1. a-InGaO (In:Ga = 1:5), O atom (bonded to 1 In and 2 Ga at 1.84 to 2.13 Å), melt-quench model no. 5, without defects: HSE06 on r²SCAN geometries (remark: such values missed their lab check; a learned potential made the glass) nuclear quadrupole coupling constant C_Q of ¹⁷O 5.82 MHz
2. amorphous Ga2O3, O atom (bonded to 3 Ga at 1.85 to 2.00 Å) (the lower in coupling of 2 such), defect-free, quenched sample 5: r²SCAN (remark: such values missed their lab check; a learned potential made the glass) nuclear quadrupole coupling constant C_Q of ¹⁷O 5.11 MHz, EFG asymmetry parameter η 0.46